{"compound": "amorphous multicomponent oxide with In, Ga and Zn cations in a mole ratio of 1:1:2", "system": "metal with a share of the trapped electrons at interstitial H (charge -1; with two electrons trapped on metals)", "method": "DFT (r2SCAN)", "remark": "such values missed their lab check, which had only other elements; a learned potential made the glass; most sites may ionize in a larger cell; some sites aren't minima in HSE06; most sites include a lasting rearrangement of the glass; most sites are probably less stable than at charge +1", "size of the quadrupole coupling C_Q of ¹¹⁵In (mean over 29 sites where that is In) [MHz]": 279, "size of the quadrupole coupling C_Q of ¹¹⁵In (lowest of 29 sites where that is In) [MHz]": 78, "size of the quadrupole coupling C_Q of ¹¹⁵In (highest of 29 sites where that is In) [MHz]": 424, "scatter (1σ) of the size of the quadrupole coupling C_Q of ¹¹⁵In (over 29 sites where that is In) [MHz]": 99, "size of the quadrupole coupling C_Q of ¹¹⁵In (mean over the 9 sites where it's bonded to 3 O) [MHz]": 311, "size of the quadrupole coupling C_Q of ¹¹⁵In (mean over the 14 sites where it's bonded to 4 O) [MHz]": 286}
{"compound": "gas-phase silylation Ir(acac)(cod) + SiH₂Cl₂ → Ir(SiHCl₂)(cod) + Hacac", "system": "Hacac: acetylacetone (enol), acac: acetylacetonate, cod: 1,5-cyclooctadiene", "method": "ωB97X-D3(BJ)", "H-O distance (new bond in the second product) [Å]": 1.01, "H-O Mayer bond order (new bond in the second product)": 0.86}
{"compound": "amorphous In-Ga mixed oxide with a molar In-to-Ga ratio of 2:1", "system": "In atom (bonded to 5 O; 2.66 Å from the defect) at an O vacancy with one H 4.4 Å away (charge +1; as H on metal; the missing O was bonded to 1 In and 2 Ga; the metals nearest to the vacant site are Ga at 2.1 Å, Ga at 2.5 Å, In at 2.7 Å, In at 3.1 Å and Ga at 3.2 Å)", "method": "HSE06 on r2SCAN geometries", "remark": "such values missed their lab check, which had only other elements; a learned potential made the glass", "quadrupole coupling C_Q of ¹¹⁵In [MHz]": 201}
{"compound": "diamond-cubic Ge", "space_group": "Fd-3m", "system": "In on Ge's site next to Si on Ge's site, at the measured lattice, charge -1, C3v symmetry, local vibrational mode: the highest of 2, 2-fold degenerate", "method": "RPBE", "harmonic wavenumber (64-site cell, one k-point) [cm-1]": 400}
{"compound": "orthorhombic Si1 Ti1", "space_group": "Pnma", "system": "Ru diffusing interstitially, cell edges ordered b < c < a", "method": "PBEsol on r2SCAN geometries", "remark": "not checked against measurements", "migration barrier (along [010]) [eV]": 1.17, "migration barrier (in all three dimensions) [eV]": 1.56, "solution energy at the highest saddle (against bulk Ru) [eV]": 4.66}
{"compound": "β-Si3N4(0001) with 6.0 NH2 and 6.0 NH per nm²", "system": "C atom (in a molecule with no bond to the surface; bonded to 3 H and N; one of 6 alike) of intact adsorbed ZrCp(NMe2)3, coverage 0.67 per nm²", "method": "HSE06 ΔSCF on r2SCAN+rVV10 geometries", "remark": "its lab check passed, but had no case like this", "core-level C 1s binding energy (from the vacuum level of the adsorbate-free surface, calibrated to one measured line) [eV]": 289.83}
{"compound": "otherwise clean (001) surface of GaAs in the β2(2×4) structure", "system": "reaction SiH3* → SiH2* + H* (decomposition of an adsorbed fragment; the group's H moves to a surface As atom that is three or more bonds from its site, and its Si atom bonds to a surface Ga atom that is two bonds from its site) at a threefold atom at the trench's edge and the dimer atom that it bears (Ga-SiH3 and As-H), A = 2.55 nm² per surface cell", "method": "r2SCAN+rVV10", "remark": "this method missed its lab check on barriers", "activation barrier [eV]": 1.73, "reverse barrier [eV]": 0.83}
{"compound": "CH₃(ads) → CH₂(ads) + H(ads) on RuAl(110) with mixed Al/Ru termination", "method": "harmonic transition-state theory on RPBE//rev-vdW-DF2", "log10 of the forward rate constant in s⁻¹ (200 °C)": 10.6, "log10 of the forward rate constant in s⁻¹ (300 °C)": 11.1, "log10 of the forward rate constant in s⁻¹ (400 °C)": 11.4, "log10 of the backward rate constant in s⁻¹ (300 °C, per site at unit coverages)": 8.1}